Computed values

SnSiGe2(11-20) slab in R3m, 6.2 Å thick hydrogen-passivated film by DFT-PBE (remark: doubtful: it includes the strain energy of another functional's geometry) => surface energy relative to the bulk and H2 molecules 0.141 J/m²
BeOs2Si(110) slab in Fm-3m, 6.1 Å thick film by DFT-PBEsol => mean distance to the nearest neighbour 2.438 Å, distance between the film's outermost nuclei 4.135 Å, shortest distance between two atoms 2.399 Å
2H-aluminum nitride(11-20) slab, 9.3 Å thick film by MEAM (force field) => surface energy 1.78 J/m²
MgPb in Pmma, (100) surface, 16.0 Å film by DFT-PBE (remark: doubtful: the cells may differ in a second way, such as a distortion that only some of them made, so their differences needn't come from the stated change) => density of states within about 0.2 eV of the Fermi level 0.401 states/eV per atom
titanium dioxide(001) slab in Pnma, 13.5 Å thick film by WC (remark: doubtful: it includes the strain energy of another functional's geometry) => surface energy 0.82 J/m² [observed: TiO2 (rutile, P42/mnm): mean surface energy = 2.2 J/m² (surface enthalpy)]
Zn2SeTe(11-20) slab in R3m, 8.4 Å thick film by DFT-PBE => surface energy 0.22 J/m²
GaAlAsSb in R3m, Se substituting for As, under +2% of biaxial strain in the (0001) plane (on the ordered crystal's own axes), 1 in 7 by DFT-PBE => lattice constant a 4.307 Å, lattice constant c 20.68 Å, mean distance from the doped site to its 4 nearest neighbours 2.674 Å, change in volume per atom 0.503 %
palladium(II) selenide in P42/m, Cu_Pd defect (site 3 of 3), on 1 of 16 sublattice sites by DFT-PBE => lattice constant a 6.822 Å, lattice constant c 7.027 Å, mean distance from the doped site to its 4 nearest neighbours 2.460 Å, change in volume per atom -0.237 %